Relaxed structures from a DFT study of a Ga vacancy near the interface of pseudomorphic Al0.25Ga0.75N on GaN(0001)

They can include metastable forms and reference structures, such as a clean host or a free molecule. Learned potentials proposed many of the starting structures, and made any amorphous part.

A periodic cell (Al20Ga139N160, charge +1), relaxed in r2SCAN:
319
Lattice="12.7344 0 0 0 11.0283 0 0 0 25.7721" pbc="T T T"
N 3.129 1.807 0.735
N 6.346 1.846 0.694
N 9.527 1.838 0.663
N 12.705 1.819 0.728
N 4.775 4.577 0.694
N 7.96 4.602 0.72
N 11.132 4.593 0.723
N 6.356 7.348 0.66
N 3.183 7.352 0.716
N 9.543 7.357 0.716
N 12.716 7.351 0.676
N 1.571 10.094 0.724
N 4.76 10.108 0.721
N 7.945 10.109 0.713
N 11.121 10.104 0.719
N 1.581 4.583 0.874
Ga 4.761 0.935 1.345
Ga 7.947 0.924 1.339
Ga 3.176 3.672 1.333
Ga 9.546 3.668 1.347
Ga 12.719 3.667 1.335
Ga 1.568 6.428 1.316
Ga 4.771 6.423 1.339
Ga 7.953 6.438 1.35
Ga 11.136 6.43 1.348
Ga 1.537 0.893 1.396
Ga 11.105 0.914 1.35
Ga 6.373 3.682 1.359
Ga 3.143 9.175 1.379
Ga 6.38 9.17 1.363
Ga 9.539 9.187 1.36
Ga 12.705 9.172 1.352
N 1.571 0.907 3.328
N 4.764 0.913 3.288
N 7.944 0.918 3.29
N 11.12 0.914 3.301
N 3.183 3.666 3.302
N 6.361 3.673 3.301
N 9.539 3.669 3.299
N 12.717 3.665 3.311
N 1.58 6.437 3.298
N 4.77 6.427 3.29
N 7.946 6.434 3.299
N 11.13 6.431 3.301
N 3.172 9.187 3.311
N 6.354 9.183 3.299
N 9.535 9.188 3.306
N 12.718 9.184 3.303
Ga 3.171 1.829 3.942
Ga 6.357 1.835 3.94
Ga 9.534 1.835 3.944
Ga 12.709 1.831 3.95
Ga 1.581 4.592 3.922
Ga 4.771 4.592 3.94
Ga 7.953 4.594 3.939
Ga 11.128 4.592 3.938
Ga 3.177 7.342 3.938
Ga 6.357 7.345 3.945
Ga 9.54 7.35 3.942
Ga 12.72 7.347 3.942
Ga 4.766 10.107 3.944
Ga 7.948 10.11 3.942
Ga 11.127 10.105 3.944
Ga 1.572 10.095 3.956
N 3.175 1.834 5.89
N 6.357 1.835 5.888
N 9.539 1.834 5.892
N 12.722 1.834 5.897
N 1.584 4.591 5.882
N 4.768 4.592 5.889
N 7.951 4.593 5.889
N 11.134 4.592 5.891
N 3.177 7.347 5.888
N 6.358 7.349 5.891
N 9.542 7.349 5.891
N 12.727 7.348 5.892
N 1.583 10.102 5.9
N 4.767 10.107 5.889
N 7.949 10.107 5.889
N 11.133 10.106 5.893
Ga 1.582 0.915 6.531
Ga 4.768 0.916 6.532
Ga 7.949 0.916 6.532
Ga 11.13 0.915 6.534
Ga 3.175 3.674 6.527
Ga 6.361 3.673 6.531
Ga 9.542 3.673 6.53
Ga 12.727 3.675 6.53
Ga 1.585 6.428 6.528
Ga 4.768 6.429 6.531
Ga 7.952 6.43 6.531
Ga 11.133 6.429 6.53
Ga 3.177 9.185 6.534
Ga 6.359 9.188 6.532
Ga 9.541 9.187 6.532
Ga 12.723 9.186 6.535
N 1.587 0.917 8.481
N 4.77 0.917 8.48
N 7.953 0.917 8.481
N 11.137 0.916 8.483
N 3.179 3.674 8.478
N 6.362 3.674 8.482
N 9.546 3.674 8.48
N 12.73 3.675 8.482
N 1.588 6.43 8.478
N 4.77 6.43 8.48
N 7.954 6.431 8.48
N 11.137 6.431 8.48
N 3.179 9.187 8.484
N 6.362 9.188 8.48
N 9.545 9.188 8.484
N 12.728 9.187 8.483
Ga 3.179 1.836 9.118
Ga 6.362 1.835 9.121
Ga 9.545 1.836 9.119
Ga 12.729 1.835 9.12
Ga 1.589 4.594 9.12
Ga 4.77 4.593 9.12
Ga 7.956 4.594 9.12
Ga 11.137 4.594 9.12
Ga 3.179 7.348 9.121
Ga 9.546 7.349 9.121
Ga 12.73 7.349 9.118
Ga 6.363 7.35 9.118
Ga 1.586 10.107 9.12
Ga 4.772 10.107 9.121
Ga 7.953 10.108 9.121
Ga 11.138 10.107 9.122
N -0.001 1.834 11.072
N 3.182 1.837 11.068
N 6.366 1.834 11.073
N 9.549 1.837 11.068
N 1.593 4.596 11.072
N 4.772 4.596 11.072
N 7.961 4.596 11.072
N 11.139 4.596 11.072
N 3.182 7.348 11.072
N 9.55 7.348 11.073
N -0.001 7.35 11.068
N 6.366 7.351 11.068
N 1.588 10.109 11.073
N 4.776 10.109 11.073
N 7.955 10.109 11.073
N 11.143 10.109 11.074
Ga 1.592 0.918 11.712
Ga 4.773 0.919 11.712
Ga 7.96 0.918 11.712
Ga 11.14 0.918 11.711
Ga -0.001 3.675 11.699
Ga 3.183 3.673 11.711
Ga 6.367 3.676 11.7
Ga 9.55 3.673 11.711
Ga 1.59 6.433 11.712
Ga 4.776 6.434 11.712
Ga 7.957 6.434 11.712
Ga 11.143 6.433 11.713
Ga 3.183 9.189 11.7
Ga 6.366 9.188 11.712
Ga 9.549 9.189 11.702
Ga 12.733 9.186 11.712
N 0.003 3.676 13.644
N 6.371 3.677 13.645
N 3.186 9.189 13.646
N 9.552 9.191 13.648
N 1.624 0.936 13.671
N 4.747 0.936 13.67
N 7.993 0.936 13.67
N 11.114 0.936 13.669
N 3.186 3.64 13.669
N 9.555 3.641 13.669
N 1.564 6.451 13.67
N 4.809 6.453 13.671
N 7.93 6.452 13.67
N 11.176 6.451 13.671
N 0.001 9.153 13.67
N 6.369 9.155 13.67
Ga 0.001 1.84 14.282
Al 3.186 1.838 14.271
Ga 6.371 1.839 14.281
Al 9.554 1.838 14.271
Ga 1.594 4.595 14.283
Ga 4.779 4.596 14.281
Ga 7.964 4.597 14.282
Ga 11.147 4.595 14.285
Al 0.003 7.351 14.274
Ga 3.185 7.353 14.287
Al 6.37 7.354 14.273
Ga 9.554 7.353 14.285
Ga 1.594 10.106 14.283
Ga 4.777 10.107 14.284
Ga 7.961 10.109 14.286
Ga 11.145 10.109 14.285
N 3.188 1.838 16.166
N 9.557 1.839 16.164
N 0.002 1.877 16.238
N 6.375 1.876 16.237
N 1.567 4.579 16.238
N 4.815 4.581 16.237
N 7.94 4.582 16.238
N 11.183 4.578 16.242
N 0.008 7.351 16.169
N 3.188 7.389 16.246
N 6.374 7.357 16.168
N 9.558 7.39 16.241
N 1.627 10.086 16.239
N 4.749 10.09 16.242
N 7.994 10.091 16.244
N 11.117 10.092 16.242
Ga 1.595 0.917 16.826
Ga 4.779 0.923 16.831
Ga 7.974 0.924 16.838
Ga 11.141 0.923 16.842
Al 0.01 3.678 16.841
Ga 3.191 3.675 16.831
Al 6.379 3.681 16.828
Ga 9.561 3.67 16.839
Ga 1.592 6.434 16.848
Ga 4.788 6.44 16.84
Ga 7.961 6.441 16.841
Ga 11.155 6.437 16.842
Ga 0.004 9.181 16.844
Al 3.189 9.191 16.843
Ga 6.371 9.186 16.847
Al 9.556 9.192 16.84
N 0.02 3.678 18.738
N 6.388 3.687 18.717
N 3.193 9.196 18.744
N 9.556 9.194 18.734
N 1.616 0.926 18.778
N 4.755 0.943 18.791
N 8.005 0.941 18.797
N 11.115 0.938 18.802
N 3.198 3.642 18.789
N 9.568 3.64 18.797
N 1.571 6.446 18.811
N 4.819 6.458 18.798
N 7.935 6.462 18.8
N 11.184 6.453 18.799
N 0.005 9.147 18.804
N 6.368 9.161 18.815
Al 3.173 1.831 19.344
Ga 0.005 1.843 19.398
Al 9.561 1.843 19.402
Ga 6.385 1.858 19.378
Ga 1.608 4.587 19.417
Ga 4.802 4.596 19.382
Ga 7.976 4.601 19.391
Ga 11.165 4.594 19.402
Al 0.009 7.346 19.405
Ga 3.193 7.358 19.405
Al 6.376 7.356 19.402
Ga 9.563 7.363 19.403
Ga 1.596 10.103 19.403
Ga 4.774 10.121 19.408
Ga 7.973 10.112 19.4
Ga 11.144 10.106 19.404
N 3.142 1.811 21.208
N 9.556 1.844 21.297
N 6.386 1.904 21.335
N 4.842 4.578 21.34
N 7.967 4.596 21.346
N 0.01 7.339 21.291
N 6.373 7.362 21.3
N 0.002 1.869 21.357
N 1.615 4.553 21.405
N 11.206 4.58 21.359
N 3.202 7.395 21.364
N 9.566 7.4 21.363
N 1.621 10.079 21.371
N 4.744 10.136 21.407
N 7.992 10.098 21.368
N 11.113 10.09 21.365
Ga 4.75 1.008 21.882
Ga 3.243 3.606 21.904
Ga 6.369 9.195 21.946
Ga 1.585 0.911 21.952
Ga 7.964 0.935 21.951
Ga 11.138 0.923 21.965
Al 0.03 3.671 21.985
Al 6.418 3.704 21.95
Ga 9.584 3.679 21.966
Ga 1.599 6.42 21.995
Ga 4.787 6.428 21.951
Ga 7.973 6.448 21.957
Ga 11.161 6.435 21.969
Al 3.181 9.193 21.962
Al 9.554 9.197 21.966
Ga 12.729 9.164 21.969
N 4.603 1.629 23.767
N 3.768 3.113 23.757
N 12.607 3.575 23.831
N 6.511 3.758 23.844
N 1.547 0.887 23.928
N 7.947 0.947 23.921
N 11.064 0.917 23.925
N 9.577 3.641 23.927
N 4.806 6.409 23.924
N 7.949 6.48 23.919
N 11.166 6.453 23.93
N 1.541 6.617 23.879
N 6.364 9.138 23.923
N 12.694 9.145 23.93
N 3.168 9.193 23.868
N 9.528 9.202 23.864
Al 9.533 1.847 24.535
Ga 12.677 1.831 24.55
Ga 6.403 1.965 24.523
Ga 4.891 4.549 24.525
Ga 8.04 4.64 24.542
Ga 11.188 4.6 24.543
Ga 3.158 7.27 24.543
Al 6.384 7.305 24.536
Al 12.716 7.337 24.549
Ga 9.561 7.373 24.534
Ga 1.542 10.066 24.546
Ga 7.959 10.122 24.539
Ga 11.113 10.102 24.539
Ga 4.754 9.795 24.639
Al 2.97 1.759 24.681

A periodic cell (Al20Ga139N160, charge +1), relaxed in r2SCAN:
319
Lattice="12.7344 0 0 0 11.0283 0 0 0 25.7721" pbc="T T T"
N 1.348 4.461 0.37
N 3.156 1.836 0.614
N 4.704 4.573 0.61
N 6.335 7.34 0.649
N 6.344 1.831 0.693
N 9.523 1.833 0.675
N 12.696 1.797 0.742
N 7.901 4.591 0.703
N 3.155 7.328 0.682
N 12.684 7.346 0.655
N 9.514 7.355 0.71
N 1.576 10.099 0.699
N 4.75 10.097 0.701
N 7.934 10.102 0.706
N 11.111 10.097 0.711
N 11.045 4.606 0.756
Ga 3.156 3.652 1.248
Ga 1.579 0.902 1.341
Ga 4.76 0.908 1.321
Ga 7.934 0.91 1.337
Ga 12.579 3.625 1.349
Ga 6.311 3.667 1.31
Ga 4.752 6.413 1.29
Ga 7.918 6.431 1.334
Ga 1.541 6.48 1.26
Ga 3.165 9.176 1.334
Ga 6.345 9.17 1.33
Ga 12.708 9.189 1.335
Ga 11.084 0.892 1.36
Ga 9.466 3.658 1.36
Ga 11.096 6.45 1.361
Ga 9.517 9.184 1.353
N 3.119 3.675 3.199
N 1.554 6.396 3.208
N 4.748 6.416 3.249
N 1.569 0.908 3.281
N 4.739 0.914 3.269
N 7.929 0.911 3.288
N 11.108 0.908 3.302
N 6.319 3.669 3.265
N 9.505 3.662 3.303
N 12.693 3.666 3.272
N 7.926 6.426 3.285
N 11.109 6.43 3.301
N 3.155 9.172 3.28
N 6.339 9.178 3.282
N 9.522 9.183 3.3
N 12.711 9.178 3.284
Ga 3.153 1.836 3.91
Ga 6.335 1.832 3.92
Ga 9.515 1.826 3.947
Ga 12.706 1.821 3.929
Ga 1.549 4.582 3.911
Ga 4.73 4.587 3.898
Ga 7.912 4.589 3.929
Ga 11.096 4.591 3.934
Ga 3.156 7.328 3.894
Ga 6.333 7.341 3.922
Ga 9.513 7.347 3.94
Ga 12.707 7.339 3.918
Ga 1.569 10.095 3.928
Ga 4.748 10.099 3.921
Ga 7.928 10.101 3.933
Ga 11.116 10.095 3.94
N 3.156 7.338 5.85
N 3.162 1.839 5.859
N 6.344 1.832 5.871
N 9.528 1.829 5.891
N 12.714 1.832 5.875
N 1.567 4.587 5.856
N 4.742 4.584 5.851
N 7.929 4.588 5.878
N 11.119 4.587 5.88
N 6.34 7.343 5.873
N 9.527 7.345 5.887
N 12.72 7.342 5.867
N 1.573 10.103 5.875
N 4.752 10.104 5.871
N 7.936 10.102 5.883
N 11.124 10.1 5.886
Ga 1.574 0.914 6.517
Ga 4.753 0.914 6.514
Ga 7.934 0.912 6.526
Ga 11.123 0.911 6.527
Ga 3.159 3.671 6.516
Ga 6.337 3.669 6.516
Ga 9.524 3.67 6.525
Ga 12.711 3.669 6.521
Ga 1.573 6.424 6.516
Ga 4.749 6.423 6.508
Ga 7.933 6.426 6.524
Ga 11.123 6.427 6.521
Ga 3.164 9.178 6.512
Ga 6.344 9.183 6.52
Ga 9.529 9.184 6.529
Ga 12.718 9.181 6.521
N 1.581 0.915 8.467
N 4.761 0.915 8.466
N 7.945 0.915 8.476
N 11.133 0.915 8.476
N 3.169 3.673 8.465
N 6.351 3.673 8.47
N 9.538 3.673 8.475
N 12.723 3.672 8.472
N 1.581 6.427 8.466
N 4.761 6.427 8.461
N 7.946 6.429 8.474
N 11.132 6.429 8.471
N 3.172 9.182 8.466
N 6.354 9.186 8.471
N 9.539 9.187 8.481
N 12.724 9.184 8.472
Ga 3.173 1.835 9.112
Ga 6.354 1.833 9.115
Ga 9.54 1.834 9.116
Ga 12.726 1.833 9.117
Ga 1.582 4.592 9.116
Ga 4.761 4.592 9.114
Ga 7.946 4.591 9.116
Ga 11.131 4.592 9.117
Ga 3.173 7.346 9.113
Ga 6.354 7.347 9.111
Ga 9.54 7.346 9.117
Ga 12.725 7.347 9.115
Ga 1.582 10.105 9.113
Ga 4.764 10.106 9.112
Ga 7.946 10.106 9.118
Ga 11.135 10.105 9.119
N 0 1.835 11.07
N 3.182 1.838 11.063
N 6.365 1.835 11.069
N 9.551 1.837 11.067
N 1.593 4.595 11.069
N 4.771 4.595 11.068
N 7.96 4.594 11.07
N 11.141 4.595 11.071
N 3.182 7.348 11.067
N 9.551 7.348 11.072
N 0 7.351 11.066
N 6.365 7.35 11.063
N 1.589 10.11 11.068
N 4.775 10.11 11.067
N 7.956 10.11 11.072
N 11.146 10.11 11.073
Ga 1.593 0.919 11.714
Ga 4.773 0.919 11.712
Ga 7.961 0.92 11.714
Ga 11.143 0.92 11.716
Ga 0 3.675 11.704
Ga 3.183 3.673 11.713
Ga 6.367 3.675 11.702
Ga 9.552 3.674 11.714
Ga 1.59 6.433 11.714
Ga 4.776 6.433 11.712
Ga 7.957 6.433 11.712
Ga 11.145 6.433 11.715
Ga 0.001 9.187 11.715
Ga 3.183 9.189 11.701
Ga 6.366 9.188 11.71
Ga 9.552 9.189 11.703
N 6.378 3.678 13.65
N 3.191 9.192 13.649
N 1.632 0.94 13.675
N 4.753 0.939 13.672
N 8.002 0.941 13.674
N 11.124 0.94 13.677
N 3.193 3.642 13.674
N 9.564 3.643 13.675
N 0.011 3.678 13.652
N 1.57 6.452 13.674
N 4.815 6.453 13.672
N 7.939 6.453 13.672
N 11.185 6.452 13.676
N 0.01 9.156 13.677
N 6.376 9.157 13.671
N 9.562 9.192 13.651
Ga 0.013 1.843 14.299
Al 3.194 1.84 14.281
Ga 6.378 1.84 14.29
Al 9.565 1.842 14.282
Ga 1.603 4.597 14.294
Ga 4.786 4.597 14.29
Ga 7.972 4.596 14.291
Ga 11.157 4.596 14.297
Al 0.012 7.354 14.283
Ga 3.192 7.354 14.291
Al 6.378 7.354 14.275
Ga 9.563 7.354 14.292
Ga 1.602 10.114 14.294
Ga 4.785 10.112 14.289
Ga 7.97 10.111 14.288
Ga 11.154 10.113 14.294
N 3.201 1.843 16.178
N 9.576 1.845 16.181
N 6.387 1.877 16.249
N 4.828 4.58 16.248
N 0.02 7.355 16.182
N 3.2 7.392 16.25
N 6.387 7.356 16.17
N 4.762 10.097 16.247
N 8.011 10.096 16.247
N 0.023 1.884 16.261
N 1.583 4.581 16.253
N 7.955 4.58 16.251
N 11.201 4.58 16.258
N 9.574 7.392 16.251
N 1.64 10.102 16.255
N 11.133 10.101 16.254
Ga 7.989 0.927 16.848
Al 6.392 3.681 16.845
Ga 4.801 6.441 16.848
Ga 7.974 6.442 16.848
Al 3.201 9.196 16.846
Ga 6.387 9.188 16.844
Al 9.573 9.196 16.847
Ga 1.618 0.932 16.867
Ga 4.787 0.928 16.852
Ga 11.163 0.932 16.862
Al 0.029 3.685 16.867
Ga 3.205 3.675 16.855
Ga 9.58 3.677 16.861
Ga 1.606 6.437 16.862
Ga 11.17 6.438 16.862
Ga 0.02 9.188 16.855
N 6.404 3.683 18.739
N 3.205 9.199 18.739
N 9.58 9.198 18.742
N 4.766 0.948 18.816
N 8.028 0.946 18.808
N 1.652 0.956 18.839
N 11.15 0.954 18.831
N 3.218 3.646 18.816
N 0.049 3.693 18.772
N 9.598 3.651 18.828
N 1.586 6.448 18.826
N 4.834 6.459 18.806
N 7.955 6.459 18.808
N 11.204 6.45 18.827
N 0.026 9.158 18.815
N 6.393 9.16 18.803
Ga 6.4 1.849 19.401
Al 9.584 1.848 19.417
Ga 0.033 1.871 19.447
Al 3.218 1.859 19.431
Ga 4.815 4.597 19.406
Ga 7.992 4.601 19.408
Ga 11.2 4.596 19.449
Al 0.029 7.357 19.42
Ga 3.209 7.366 19.411
Al 6.394 7.359 19.401
Ga 9.579 7.365 19.411
Ga 1.622 10.114 19.413
Ga 4.794 10.11 19.403
Ga 7.99 10.112 19.404
Ga 11.165 10.116 19.414
Ga 1.644 4.597 19.459
N 3.227 1.862 21.336
N 9.587 1.851 21.311
N 0.024 7.36 21.305
N 6.399 7.358 21.291
N 0.042 1.93 21.443
N 6.406 1.877 21.361
N 1.666 4.579 21.449
N 4.871 4.585 21.36
N 7.984 4.583 21.37
N 11.264 4.574 21.447
N 3.212 7.401 21.362
N 9.58 7.399 21.374
N 1.648 10.106 21.377
N 4.769 10.092 21.363
N 8.017 10.097 21.366
N 11.136 10.113 21.378
Ga 4.808 6.448 21.948
Ga 1.634 0.934 21.965
Ga 4.814 0.917 21.953
Ga 7.999 0.926 21.965
Ga 11.169 0.944 21.977
Al 6.424 3.677 21.953
Ga 9.602 3.678 21.983
Ga 7.979 6.444 21.964
Ga 1.619 6.452 22.021
Ga 11.178 6.455 21.982
Ga 0.021 9.191 21.971
Al 3.208 9.194 21.966
Ga 6.392 9.184 21.96
Al 9.574 9.202 21.967
Al 0.122 3.73 22.059
Ga 3.296 3.679 22.112
N 6.402 3.664 23.844
N 4.782 0.917 23.915
N 8.02 0.937 23.926
N 1.651 0.971 23.93
N 11.136 0.987 23.942
N 9.589 3.648 23.945
N 4.8 6.419 23.905
N 7.928 6.455 23.923
N 11.17 6.47 23.942
N 1.527 6.586 23.911
N 6.377 9.132 23.92
N 3.201 9.199 23.86
N 9.557 9.206 23.863
N 12.722 9.194 23.931
N 0.181 3.819 24.146
Ga 4.704 4.508 24.39
Al 3.24 1.785 24.505
Ga 6.396 1.84 24.514
Ga 7.954 4.601 24.524
Ga 3.166 7.325 24.492
Al 6.355 7.327 24.523
Ga 9.536 7.374 24.53
Al 12.725 7.383 24.523
Ga 1.61 10.092 24.518
Ga 4.789 10.082 24.52
Ga 7.961 10.104 24.525
Ga 11.133 10.126 24.532
Ga 0.03 1.789 24.598
Al 9.558 1.851 24.552
Ga 11.107 4.658 24.607
N 1.338 4.344 24.773

A periodic cell (Al20Ga139N160, charge +1), relaxed in r2SCAN:
319
Lattice="12.7344 0 0 0 11.0283 0 0 0 25.7721" pbc="T T T"
N 3.181 1.828 0.677
N 6.364 1.843 0.713
N 9.547 1.842 0.67
N 12.728 1.833 0.719
N 4.786 4.601 0.718
N 7.956 4.6 0.718
N 11.132 4.602 0.724
N 3.192 7.363 0.723
N 6.368 7.355 0.672
N 9.548 7.357 0.718
N 12.723 7.361 0.682
N 1.59 10.107 0.716
N 4.777 10.108 0.718
N 7.959 10.112 0.715
N 11.133 10.11 0.719
N 1.589 4.606 0.903
Ga 1.591 0.92 1.343
Ga 4.773 0.921 1.343
Ga 7.961 0.924 1.34
Ga 11.129 0.922 1.343
Ga 3.194 3.665 1.307
Ga 9.544 3.671 1.345
Ga 12.721 3.671 1.323
Ga 4.784 6.441 1.347
Ga 7.953 6.441 1.346
Ga 11.141 6.441 1.35
Ga 1.584 6.458 1.322
Ga 6.37 9.186 1.345
Ga 12.727 9.193 1.345
Ga 6.371 3.676 1.353
Ga 3.184 9.198 1.355
Ga 9.546 9.192 1.356
N 1.59 0.921 3.298
N 4.773 0.922 3.297
N 7.958 0.923 3.295
N 11.135 0.922 3.297
N 3.186 3.675 3.294
N 6.367 3.678 3.303
N 9.546 3.676 3.298
N 12.727 3.677 3.305
N 1.589 6.448 3.305
N 4.777 6.439 3.3
N 7.955 6.437 3.299
N 11.14 6.439 3.303
N 3.183 9.197 3.305
N 6.366 9.191 3.298
N 9.546 9.193 3.306
N 12.729 9.195 3.3
Ga 3.182 1.835 3.932
Ga 6.366 1.84 3.935
Ga 9.546 1.84 3.939
Ga 12.729 1.833 3.931
Ga 1.591 4.6 3.919
Ga 4.778 4.6 3.931
Ga 7.957 4.599 3.937
Ga 11.134 4.6 3.933
Ga 3.187 7.36 3.935
Ga 6.368 7.357 3.942
Ga 9.545 7.357 3.939
Ga 12.727 7.361 3.939
Ga 1.588 10.11 3.937
Ga 4.777 10.113 3.937
Ga 7.956 10.114 3.937
Ga 11.137 10.113 3.937
N 3.182 1.842 5.886
N 6.366 1.84 5.888
N 9.548 1.84 5.891
N 12.732 1.842 5.886
N 1.59 4.598 5.88
N 4.772 4.597 5.886
N 7.957 4.598 5.89
N 11.141 4.597 5.888
N -0.001 7.355 5.892
N 3.182 7.355 5.889
N 6.366 7.355 5.892
N 9.549 7.354 5.891
N 1.589 10.113 5.89
N 4.774 10.112 5.889
N 7.957 10.112 5.89
N 11.14 10.112 5.89
Ga 1.589 0.922 6.525
Ga 4.776 0.921 6.526
Ga 7.956 0.92 6.529
Ga 11.138 0.921 6.527
Ga -0.001 3.679 6.525
Ga 3.181 3.68 6.525
Ga 6.366 3.677 6.527
Ga 9.547 3.677 6.527
Ga 1.591 6.435 6.526
Ga 4.774 6.436 6.527
Ga 7.957 6.435 6.53
Ga 11.139 6.435 6.527
Ga 3.182 9.195 6.528
Ga 6.366 9.194 6.529
Ga 9.548 9.193 6.529
Ga 12.732 9.195 6.528
N 1.589 0.922 8.477
N 4.772 0.921 8.478
N 7.956 0.921 8.48
N 11.141 0.921 8.479
N 3.181 3.678 8.477
N 6.364 3.678 8.481
N 9.549 3.678 8.479
N 12.733 3.678 8.48
N 1.59 6.434 8.478
N 4.772 6.434 8.478
N 7.957 6.435 8.481
N 11.141 6.434 8.479
N 3.181 9.191 8.482
N 6.365 9.192 8.48
N 9.549 9.192 8.483
N 12.732 9.191 8.48
Ga 3.182 1.84 9.117
Ga 6.365 1.838 9.119
Ga 9.549 1.839 9.117
Ga 12.732 1.838 9.119
Ga 1.591 4.597 9.119
Ga 4.772 4.597 9.119
Ga 7.958 4.597 9.119
Ga 11.14 4.597 9.119
Ga 3.182 7.352 9.119
Ga 6.366 7.354 9.117
Ga 9.549 7.353 9.12
Ga 12.733 7.353 9.117
Ga 1.589 10.111 9.118
Ga 4.775 10.111 9.119
Ga 7.956 10.111 9.12
Ga 11.141 10.111 9.119
N -0.001 1.836 11.072
N 3.182 1.839 11.067
N 6.365 1.836 11.072
N 9.55 1.838 11.068
N 1.593 4.596 11.072
N 4.771 4.597 11.072
N 7.96 4.596 11.072
N 11.139 4.597 11.072
N 3.182 7.35 11.072
N 9.55 7.35 11.073
N -0.001 7.352 11.067
N 6.366 7.352 11.068
N 1.588 10.111 11.072
N 4.776 10.111 11.072
N 7.955 10.111 11.073
N 11.144 10.111 11.073
Ga 1.592 0.92 11.713
Ga 4.773 0.92 11.713
Ga 7.959 0.92 11.713
Ga 11.139 0.92 11.713
Ga 3.182 3.675 11.713
Ga 6.366 3.676 11.702
Ga 9.549 3.674 11.713
Ga 12.733 3.676 11.702
Ga 1.589 6.434 11.713
Ga 4.776 6.434 11.713
Ga 7.956 6.434 11.713
Ga 11.143 6.434 11.713
Ga 3.182 9.191 11.701
Ga 6.366 9.189 11.713
Ga 9.549 9.19 11.702
Ga 12.733 9.189 11.712
N -0.001 3.675 13.648
N 6.366 3.675 13.648
N 3.182 9.189 13.647
N 9.55 9.189 13.648
N 1.622 0.935 13.671
N 4.744 0.935 13.671
N 7.989 0.936 13.671
N 11.111 0.935 13.671
N 3.183 3.639 13.671
N 9.55 3.639 13.671
N 1.56 6.449 13.671
N 4.805 6.45 13.671
N 7.927 6.45 13.671
N 11.173 6.45 13.671
N -0.001 9.153 13.67
N 6.366 9.154 13.671
Ga -0.001 1.837 14.288
Al 3.183 1.836 14.275
Ga 6.366 1.837 14.288
Al 9.55 1.837 14.275
Ga 1.591 4.593 14.287
Ga 4.775 4.594 14.288
Ga 7.958 4.594 14.288
Ga 11.142 4.594 14.288
Al -0.001 7.351 14.275
Ga 3.183 7.351 14.288
Al 6.367 7.351 14.275
Ga 9.55 7.351 14.288
Ga 1.591 10.107 14.287
Ga 4.774 10.107 14.288
Ga 7.958 10.108 14.289
Ga 11.142 10.107 14.288
N 3.184 1.835 16.169
N 9.55 1.835 16.169
N -0.001 1.871 16.244
N 6.367 1.871 16.244
N 1.561 4.574 16.243
N 4.806 4.575 16.244
N 7.928 4.575 16.244
N 11.173 4.575 16.244
N 0 7.35 16.169
N 3.183 7.385 16.244
N 6.368 7.35 16.169
N 9.55 7.386 16.244
N 1.622 10.087 16.244
N 4.744 10.088 16.245
N 7.99 10.09 16.245
N 11.112 10.088 16.244
Ga 1.597 0.918 16.845
Ga 4.769 0.92 16.847
Ga 7.965 0.92 16.849
Ga 11.135 0.919 16.847
Al 0 3.673 16.843
Ga 3.183 3.667 16.846
Al 6.367 3.673 16.843
Ga 9.55 3.666 16.847
Ga 1.586 6.433 16.846
Ga 4.782 6.435 16.845
Ga 7.953 6.434 16.848
Ga 11.148 6.435 16.845
Ga 0 9.18 16.848
Al 3.183 9.187 16.844
Ga 6.367 9.181 16.848
Al 9.55 9.188 16.844
N 0.001 3.672 18.736
N 6.368 3.672 18.736
N 3.183 9.185 18.738
N 9.55 9.188 18.737
N 1.625 0.931 18.801
N 4.742 0.934 18.806
N 7.991 0.936 18.808
N 11.108 0.933 18.804
N 3.183 3.634 18.805
N 9.55 3.635 18.805
N 1.56 6.446 18.805
N 7.927 6.449 18.806
N 4.81 6.45 18.802
N 11.175 6.451 18.803
N 0 9.147 18.807
N 6.367 9.15 18.806
Ga 0.001 1.837 19.401
Al 3.181 1.832 19.403
Ga 6.366 1.841 19.409
Al 9.551 1.835 19.409
Ga 1.588 4.587 19.409
Ga 4.782 4.59 19.404
Ga 7.954 4.59 19.407
Ga 11.148 4.59 19.401
Al 0.001 7.345 19.407
Al 6.368 7.35 19.407
Ga 3.185 7.352 19.407
Ga 9.551 7.356 19.409
Ga 1.597 10.1 19.41
Ga 4.769 10.102 19.408
Ga 7.965 10.104 19.409
Ga 11.137 10.102 19.409
N 3.178 1.829 21.291
N 9.552 1.837 21.301
N 0 7.343 21.298
N 6.37 7.352 21.299
N 0.002 1.864 21.356
N 6.364 1.873 21.371
N 1.564 4.569 21.377
N 4.813 4.579 21.359
N 7.927 4.574 21.368
N 11.173 4.579 21.358
N 3.188 7.382 21.364
N 9.551 7.388 21.369
N 1.623 10.081 21.372
N 4.74 10.085 21.369
N 7.992 10.09 21.369
N 11.11 10.086 21.369
Ga 1.596 0.915 21.967
Ga 4.763 0.92 21.969
Ga 7.965 0.923 21.97
Ga 11.139 0.92 21.971
Al -0.001 3.666 21.968
Ga 3.185 3.665 21.982
Al 6.366 3.674 21.967
Ga 9.556 3.669 21.967
Ga 1.588 6.419 21.992
Ga 4.784 6.434 21.966
Ga 7.954 6.435 21.969
Ga 11.149 6.434 21.971
Al 3.18 9.18 21.971
Ga 6.368 9.183 21.969
Al 9.55 9.189 21.971
Ga 12.733 9.172 21.972
N 12.557 3.577 23.816
N 1.618 0.926 23.931
N 4.745 0.923 23.929
N 7.992 0.942 23.931
N 11.092 0.92 23.931
N 3.379 3.523 23.872
N 9.542 3.64 23.929
N 6.387 3.676 23.869
N 4.82 6.458 23.931
N 7.925 6.456 23.93
N 11.167 6.458 23.934
N 1.56 6.655 23.886
N 3.191 9.2 23.871
N 6.372 9.15 23.93
N 9.543 9.189 23.867
N 12.718 9.158 23.932
Ga 0.001 1.837 24.54
Ga 6.363 1.841 24.532
Al 9.55 1.84 24.544
Ga 4.774 4.609 24.543
Ga 7.957 4.61 24.543
Ga 11.159 4.614 24.549
Ga 3.194 7.344 24.547
Al 6.373 7.355 24.544
Ga 9.545 7.36 24.535
Ga 1.586 10.096 24.533
Ga 4.781 10.094 24.542
Ga 7.963 10.11 24.534
Ga 11.124 10.105 24.54
Al 3.171 1.811 24.555
Al 12.711 7.356 24.558
